{"formula": "ZnHfN2", "sg": "I-42d", "xc": "DFT (LDA)", "lowest optical phonon at the zone centre (negative if imaginary) [cm⁻¹]": 129.7}
{"formula": "orthorhombic Ti2GeSi3", "sg": "Pmm2", "xc": "DFT (LDA)", "density of states within about 0.2 eV of the Fermi level [states/eV per atom]": 0.479}
{"formula": "BaAuAlGe2", "sg": "I4mm", "xc": "r2SCAN+SOC", "density of states within about 0.2 eV of the Fermi level [states/eV per atom]": 0.334}
{"formula": "tetragonal NbRhAl2 intermetallic", "sg": "P4/mmm", "xc": "DFT-r2SCAN", "volume [Å³ per atom]": 14.9}
{"formula": "rhombohedral InAl4SbAs4", "sg": "R3m", "case": "-1% biaxial strain parallel to (11-20)", "xc": "HSEsol+SOC", "calculated smallest direct gap [eV]": 1.258, "energy relative to the unstrained cell [meV/atom]": 2.230, "mean in-plane stress, positive in tension [GPa]": -1.460}
{"formula": "LiTaRuSi", "sg": "F-43m", "xc": "DFT-PBEsol", "elastic constant C44 [GPa]": 138.7, "Poisson's ratio (Hill average)": 0.289, "longitudinal speed of sound in a polycrystal [km/s]": 5.822, "transverse speed of sound in a polycrystal [km/s]": 3.171, "elastic Debye temperature [K]": 443.5}
{"formula": "trigonal scandium aluminum nitride ScAlN2", "sg": "P3m1", "case": "uniaxial strain ε = -2.25% along [11-20]", "xc": "OFR2", "volume [Å³ per atom]": 12.2}
{"formula": "cubic copper(I) tetracyanoborate", "sg": "P-43m", "case": "-1.2% biaxial strain parallel to (111)", "xc": "DFT-PBEsol", "energy relative to the unstrained cell [meV/atom]": 0.737, "mean in-plane stress, positive in tension [GPa]": -0.613}
{"formula": "monoclinic zirconium molybdenum selenide ZrMoSe4", "sg": "C2/m", "xc": "rVV10", "volume [Å³ per atom]": 23.4}
{"formula": "Zr3Pt3Ge2C", "sg": "I-4m2", "xc": "PET-OMAD-S (machine-learned potential)", "lowest optical phonon at the zone centre (negative if imaginary) [cm⁻¹]": 35.22}
{"formula": "rhombohedral Pb3Hg2Se2Te3", "sg": "R3m", "xc": "DFT-r2SCAN", "density of states within about 0.2 eV of the Fermi level [states/eV per atom]": 0.222}
{"formula": "In2GaAlSe4", "sg": "C2", "xc": "PET-MAD-S 1.6 (machine-learned potential)", "lowest optical phonon at the zone centre (negative if imaginary) [cm⁻¹]": 20.32}
{"formula": "hexagonal rubidium vanadium iodide RbVI3", "sg": "P6_3/mmc", "xc": "B3LYP", "remark": "not the ground state", "largest spin moment on one atom [μB]": 2.829, "lab value": "ordered moment 1.4 μB (for V, extrapolated to 0 K)"}
{"formula": "Zr2VC3", "sg": "Immm", "xc": "HISS", "calculated band gap [eV]": 0.00}
{"formula": "Zn2CdAl3Bi3Te3", "sg": "Cm", "xc": "DFT-PBEsol", "formation energy [eV per atom]": -0.14}
{"formula": "orthorhombic hafnium titanium carbide HfTiC", "sg": "Fmmm", "case": "lattice parameters set to HfMoC values", "xc": "DFT-r2SCAN", "density of states within about 0.2 eV of the Fermi level [states/eV per atom]": 0.539, "Drude plasma energy (mean over directions) [eV]": 4.326, "resistivity times mean free path, ρλ (mean over directions) [10⁻¹⁶ Ω m²]": 11.97}
{"formula": "Hf2RhZn", "sg": "Fm-3m", "xc": "PBEsol+DMFT", "calculated band gap [eV]": 0.00}
{"formula": "ScGaN2", "sg": "C2/m", "xc": "PET-OMat-S (machine-learned potential)", "volume [Å³ per atom]": 10.8}
{"formula": "trigonal cesium potassium sodium telluride CsKNa2Te2", "sg": "P-3m1", "xc": "DFT-PBEsol", "elastic constant C13 [GPa]": 8.12, "elastic constant C33 [GPa]": 20.34, "elastic constant C44 [GPa]": 9.86, "Poisson's ratio (Hill average)": 0.224, "longitudinal speed of sound in a polycrystal [km/s]": 2.885, "transverse speed of sound in a polycrystal [km/s]": 1.721}
{"formula": "trigonal Nb2TiSiC4", "sg": "P3m1", "case": "under +1.5% shear between [1-100] and [0001]", "xc": "DFT-r2SCAN", "remark": "without LO-TO splitting", "highest zone-center phonon frequency [cm⁻¹]": 733}
{"formula": "monoclinic SrZnB2O5", "sg": "C2", "xc": "MVS", "remark": "doubtful", "hole mass (harmonic mean over directions) [m_e]": 2.630}
{"formula": "monoclinic SnPbGe3Si3", "sg": "Pm", "case": "-1.6% biaxial strain parallel to (001)", "xc": "DFT-PBEsol", "remark": "without LO-TO splitting", "highest zone-center phonon frequency [cm⁻¹]": 364}
{"formula": "rhombohedral Ga3AlN3P", "sg": "R3m", "case": "-1% biaxial strain parallel to (0001)", "xc": "r2SCAN+SOC", "calculated band gap [eV]": 0.38}
{"formula": "Rb2CaZnF6", "sg": "Fm-3m", "xc": "DFT-HSE06", "formation energy [eV per atom]": -3.13}